DFT results

At the r²SCAN+rVV10 level, the reaction O-InEt2* + O3 → O-InEt(OOOEt)* (oxidant's insertion; following O-H* + InEt3 → O-InEt2* + C2H6; the grafted In is bonded to one O and one OH of the surface) on SiO₂(101) surface (α-cristobalite) bearing 4.9 OH/nm² as single silanols (1.63 nm² cell) (remark: not checked against measurements) shows a reaction energy (from the separated reactants to the product) of -3.22 eV and a reaction energy (from the separated reactants to the product, at the best site found) of -3.42 eV.
According to harmonic transition-state theory on optB88-vdW//rev-vdW-DF2, the reaction Al(CH3CH(CH2)CH3)F2* → Al(CH3CH(CH2)CH3)F* + F* on Al-terminated NiAl(100) (remark: the same calculation in rev-vdW-DF2 missed its lab check on barriers) has a log10 of the forward rate constant in s⁻¹ (200 °C) of 9.1, a log10 of the forward rate constant in s⁻¹ (300 °C) of 9.8, a log10 of the forward rate constant in s⁻¹ (400 °C) of 10.3, a log10 of the backward rate constant in s⁻¹ (300 °C, per site at unit coverages) of 9.7 and a log10 of the reaction probability per collision from the gas (300 °C) of 0.0.
At the r2SCAN meta-GGA level, interstitial Al in zinc-blende ZnS in F-43m (remark: this charge state isn't settled) shows a Bader charge of the Al atom (defect charge -1) of 1.63 e.
According to HSE06 ΔSCF on r²SCAN geometries, an O atom (neighbours Ga at 1.83 Å (which has 4 O), Zn at 2.07 Å (5 O), In at 2.20 Å (6 O), Ga at 2.32 Å (5 O); 2.97 Å from the defect) at interstitial H (charge -1; as H on metal; nearest metals Ga at 1.6 Å, Ga at 2.9 Å, In at 3.0 Å, Zn at 3.5 Å and Ga at 3.5 Å) in amorphous 3:2:1 indium-gallium-zinc oxide (remark: not checked against measurements; a learned potential made the glass; usually not the lowest form at this charge; without the cell's charged background, about 0.2 eV higher per unit of positive charge) has a core-level O 1s binding-energy shift (relative to its element's mean in the defect-free film) of -0.19 eV.
According to rev-vdW-DF2, the band of the up-and-down vibration of H bonded to three W (mixed with the in-plane vibration of H bonded to three W; one mode per cell) at the reacting site after the step EtSH → SEt* + H* (EtSH dissociates at a bond to H) on bare W(110) (1.1 nm² cell) (remark: not checked against measurements; the product may have lower forms) has an infrared intensity (per cell, field normal to the surface) of 0.0 km/mol.
At the r²SCAN+rVV10 level, the band of the symmetric C-H stretch of CH3 bonded to O (one mode per cell) at the reacting site before the step OMe* → O* + CH3* (earlier: OMe is adsorbed alone) on pristine Ru(0001) (1.0 nm² cell) shows a mean length of the stretching bonds of 1.093 Å and a Cartesian force constant between the bond's two atoms (along the bond) of 30.0 eV/Å².
According to r²SCAN on HSE06 geometries, the K_Ga defect in wurtzite GaN in P6₃mc (charge -1, spin 1/2, about Cs symmetry, nucleus: Ga with 4 N at 1.94 to 1.95 Å, 3.27 Å from the atom with the most spin) has a quadrupole coupling eQVzz/h of ⁶⁹Ga of 3.54 MHz and a net spin on the atom (in its Voronoi cell) of -0.002 electrons.
At the LAK on r²SCAN geometries level, Nb-doped cubic SrTiO₃ (Pm-3m) with 6.25% of the Ti sites substituted (1.0×10²¹ cm⁻³) (periodic array of neutral dopants, at the undoped r2SCAN lattice, no spin-orbit coupling) (remark: not checked against measurements; forms that distort the whole host were lower) shows a number of free electrons per dopant of 1.